First-principles data

According to r2SCAN meta-GGA, a Cu2PdHf(1 0 0) slab (No. 59) has an E_surf of 1.8 J/m^2. At the r2SCAN+D4 level, a BiS2(2 0 -3) slab (No. 12) (remark: may be polar) shows an E_surf of 0.5 J/m^2.